* ZnSnO<sub>3</sub> (zinc metastannate) (#155), Al substitutional on Sn (Al<sub>Sn</sub>), sublattice concentration 1/8: PBEsol (remark: doubtful: it includes the strain energy of another functional's geometry) substitution energy E<sub>sub</sub> -2.02 eV
* TiMoN2 (P63/mmc), W substituting for Mo, 1 in 8: PBE N(E) within ~0.4 eV of E<sub>F</sub> 0.531 states/eV per atom
* HfS<sub>3</sub>TeZr (#156): r2SCAN+D3(BJ) (remark: doubtful) N(E) within ~0.4 eV of E<sub>F</sub> 0.141 states/eV per atom
* L10 CuNi(110) slab, 3.5 Å thick film: LDA (remark: doubtful) N(E) within ~0.2 eV of E<sub>F</sub> 1.886 states/eV per atom
* ordered Mg<sub>0.5</sub>Zn<sub>0.5</sub>O(110) slab (#123), 6.4 Å thick film: PBE average nearest-neighbour interatomic distance 2.131 Å, distance between the top and bottom atomic planes of the slab 4.410 Å, shortest interatomic distance 2.099 Å
* C<sub>2</sub>SiTa (#186), Cr substitutional on Ta (Cr<sub>Ta</sub>), sublattice concentration 1/8: MACE-MPA-0 (machine-learned potential) substitution energy E<sub>sub</sub> 0.73 eV
* CMo<sub>3</sub>P<sub>2</sub> (#155): r2SCAN (remark: doubtful: it includes the strain energy of another functional's geometry) E<sub>form</sub> -0.35 eV per atom
* Co4AlGa3 (Im-3m): PBE volume per atom 11.9 A^3/atom
* half-Heusler CoSbV: PBEsol (remark: doubtful) N(E) within ~0.4 eV of E<sub>F</sub> 1.012 states/eV per atom, spin polarization ratio near the Fermi energy 82.47 %
* tantalum vanadium carbide (Ta<sub>2</sub>VC<sub>3</sub>), (001)-oriented film, parent-cubic {110} orientation, thickness of about 14 Å, with replacement of the outermost tantalum by molybdenum: PBE average nearest-neighbour interatomic distance 2.124 Å, thickness t measured between outermost atomic centres 12.35 Å, distance from a substituted site to the nearest host atom in the film 2.018 Å
* α-cristobalite silica (#92): r2SCAN a-axis lattice constant 4.991 Å, unit-cell edge length c 6.933 Å, density ρ 2.311 g/cc, average nearest-neighbour interatomic distance 1.612 Å, shortest interatomic distance 1.612 Å [lab value: a = 4.973, c = 6.927 Å (low cristobalite, from used silica brick, X-ray diffraction), density = 2.26 g/cm³ (cristobalite, X-ray density, phase in fly ash sintered at 1200 C, X-ray diffraction)]
* CoNiSi4 (C2/m), (100) surface, 18.5 Å film: r2SCAN (remark: doubtful: it includes the strain energy of another functional's geometry) surface formation energy 1.45 J m⁻²